Simulation summary

[r2SCAN meta-GGA] rubidium rhodium silver hydride (Rb2RhAgH6) in P-3m1: m*_DOS (electrons) = 1.8 m0, effective density of states for electrons at T = 300 K = 6.2e+19 cm^-3, energy difference between the first and second conduction bands = 0.52 eV, m_h = 1.8 m0, density-of-states mass m_d* for holes = 4.7 m0, VB effective density of states at 300 K = 2.6e+20 cm^-3
[r²SCAN+rVV10] Sr3OSe2 in C2/c: m*_DOS (electrons) = 0.28 m0, effective density of states for electrons at T = 300 K = 3.6e+18 cm^-3, energy difference between the first and second conduction bands = 0.18 eV, m_h = 2.0 m0, density-of-states mass m_d* for holes = 3.1 m0, VB effective density of states at 300 K = 1.4e+20 cm^-3
[r2SCAN meta-GGA] cesium cadmium palladium fluoride (CsCdPdF5) in Imma: m*_DOS (electrons) = 3.5 m0, effective density of states for electrons at T = 300 K = 1.7e+20 cm^-3, energy difference between the first and second conduction bands = 0.22 eV, m_h = 1.4 m0, density-of-states mass m_d* for holes = 3.5 m0, VB effective density of states at 300 K = 1.6e+20 cm^-3
[r2SCAN meta-GGA] Rb3Ac3HfO8 in R-3m: m*_DOS (electrons) = 0.53 m0, effective density of states for electrons at T = 300 K = 9.7e+18 cm^-3, energy difference between the first and second conduction bands = 0.93 eV, m_h = 1.3 m0, density-of-states mass m_d* for holes = 2.4 m0, VB effective density of states at 300 K = 9.6e+19 cm^-3
[r²SCAN+rVV10] cesium rubidium neptunium sulfide (CsRb3Np2S6) in C2/m: m*_DOS (electrons) = 12 m0, effective density of states for electrons at T = 300 K = 1.1e+21 cm^-3, energy separation to the next conduction band of the same spin = 0.09 eV, m_h = 2.3 m0, density-of-states mass m_d* for holes = 2.2 m0, VB effective density of states at 300 K = 8.2e+19 cm^-3
[r2SCAN meta-GGA] Pr2NCl3 in Ibam: m*_DOS (electrons) = 2.5 m0, effective density of states for electrons at T = 300 K = 1e+20 cm^-3, energy difference between the first and second conduction bands = 0.00 eV, m_h = 3.2 m0, density-of-states mass m_d* for holes = 7.6 m0, VB effective density of states at 300 K = 5.2e+20 cm^-3
[r2SCAN meta-GGA] copper nickel tin sulfide (Cu2NiSn3S8) in R-3m: m*_DOS (electrons) = 0.81 m0, effective density of states for electrons at T = 300 K = 1.8e+19 cm^-3, energy separation to the next conduction band of the same spin = 0.01 eV, m_h = 1.8 m0, density-of-states mass m_d* for holes = 2.8 m0, VB effective density of states at 300 K = 1.2e+20 cm^-3
[r2SCAN meta-GGA] Sc3Pu(BO3)4 in C2: m*_DOS (electrons) = 22 m0, effective density of states for electrons at T = 300 K = 2.6e+21 cm^-3, energy separation to the next conduction band of the same spin = 0.21 eV, energy distance to the bottom of the conduction band of opposite spin = 1.58 eV, density-of-states mass m_d* for holes = 19 m0, VB effective density of states at 300 K = 2.1e+21 cm^-3
[r2SCAN meta-GGA] cesium rubidium fluoride (Cs2RbF3) in Immm: m*_DOS (electrons) = 0.44 m0, effective density of states for electrons at T = 300 K = 7.3e+18 cm^-3, energy difference between the first and second conduction bands = 1.12 eV, m_h = 2.3 m0, density-of-states mass m_d* for holes = 6.8 m0, VB effective density of states at 300 K = 4.5e+20 cm^-3
[r²SCAN+rVV10] cesium zinc neptunium chloride (CsZn2NpCl8) in R-3: m*_DOS (electrons) = 21 m0, effective density of states for electrons at T = 300 K = 2.5e+21 cm^-3, energy separation to the next conduction band of the same spin = 0.12 eV, energy distance to the bottom of the conduction band of opposite spin = 0.80 eV, density-of-states mass m_d* for holes = 19 m0, VB effective density of states at 300 K = 2.1e+21 cm^-3
[r²SCAN+U] LiV(HPO4)(PO4) in P21: m*_DOS (electrons) = 2.4 m0, effective density of states for electrons at T = 300 K = 9.2e+19 cm^-3, energy separation to the next conduction band of the same spin = 0.16 eV, energy distance to the bottom of the conduction band of opposite spin = 0.84 eV, m_h = 8.2 m0, density-of-states mass m_d* for holes = 5.5 m0
[r2SCAN meta-GGA] K5TcO4F2 in Amm2: m*_DOS (electrons) = 1.1 m0, effective density of states for electrons at T = 300 K = 3.1e+19 cm^-3, energy separation to the next conduction band of the same spin = 0.24 eV, m_h = 25 m0, density-of-states mass m_d* for holes = 12 m0, VB effective density of states at 300 K = 1e+21 cm^-3
[r2SCAN meta-GGA] La3SiN3Se2 in R-3: m*_DOS (electrons) = 2.5 m0, effective density of states for electrons at T = 300 K = 1e+20 cm^-3, energy difference between the first and second conduction bands = 0.09 eV, m_h = 12 m0, density-of-states mass m_d* for holes = 13 m0, VB effective density of states at 300 K = 1.2e+21 cm^-3
[r²SCAN+rVV10] Ra2NBr in R-3m: m*_DOS (electrons) = 0.24 m0, effective density of states for electrons at T = 300 K = 3e+18 cm^-3, energy difference between the first and second conduction bands = 1.68 eV, m_h = 1.5 m0, density-of-states mass m_d* for holes = 4.0 m0, VB effective density of states at 300 K = 2e+20 cm^-3
[r²SCAN+rVV10] C10H8I2N2O2Pb in C2/c: m*_DOS (electrons) = 7.9 m0, effective density of states for electrons at T = 300 K = 5.6e+20 cm^-3, energy difference between the first and second conduction bands = 0.00 eV, m_h = 11 m0, density-of-states mass m_d* for holes = 15 m0, VB effective density of states at 300 K = 1.4e+21 cm^-3
[r2SCAN meta-GGA] Li2HfTiIr2Sn2 in P-4m2: m*_DOS (electrons) = 1.0 m0, effective density of states for electrons at T = 300 K = 2.6e+19 cm^-3, energy difference between the first and second conduction bands = 0.24 eV, m_h = 0.76 m0, density-of-states mass m_d* for holes = 1.4 m0, VB effective density of states at 300 K = 4e+19 cm^-3